Simulation summary

r2SCAN meta-GGA predicts that substitutional Ag on the Al site at the Σ5 (210)[001] symmetric tilt grain boundary in L1₂-ordered Al3Sc (most stable site, one solute atom per 1.12 nm²) has a solute-to-nearest-Al distance for the Ag solute of 2.53 Å, a solute-to-nearest-Sc distance for the Ag solute of 3.13 Å and a Voronoi cell volume of the Ag solute of 18.6 Å³.